First-principles data

## Ga3P2As (Cc), -3% biaxial strain in the (001) plane
GLLB-SC results
calculated band gap Eg: 1.91 eV

## open-framework silicon (Si24), -1.5% biaxial strain parallel to (001)
HSE06 results
calculated band gap Eg: 1.03 eV
experiment: unstrained Si (orthorhombic o-Si24 (CAS zeolite type), Cmcm): band gap 1.3 eV (quasidirect, approximate)

## B4N3As (P-6m2)
HSEsol results
calculated band gap Eg: 0.41 eV

## GeSiO4 (C2), -3% uniaxial strain parallel to [001]
r²SCAN results
calculated band gap Eg: 4.95 eV

## CsNaF2 (P4/mmm)
HSE06@PBE results
calculated band gap Eg: 5.87 eV

## ZrHfS4, two-dimensional (2D) nanosheet, strained +1.5% along both in-plane axes
PBEsol results
calculated band gap Eg: 1.21 eV

## Sn2GeSiO6 (R3)
HSE06@PBE results
calculated band gap Eg: 2.72 eV

## Bi3SbSeTe5 (Pm), -2.4% [100] uniaxial strain, lateral dimensions fixed
PBE0@PBE results
calculated band gap Eg: 0.94 eV

## Hf2SSe2Te (P3m1), 2 GPa
optB86b-vdW results
calculated band gap Eg: 0.00 eV

## CrI2, sheet
HSE06 results
calculated band gap Eg: 2.38 eV

## SnVS4 (P-3m1), -2% uniaxial strain parallel to [1-100]
LDA results
calculated band gap Eg: 0.00 eV

## germanium phosphide, two-dimensional (2D) nanosheet, strained -2.4% along both in-plane axes
HSE06@PBE results
calculated band gap Eg: 2.28 eV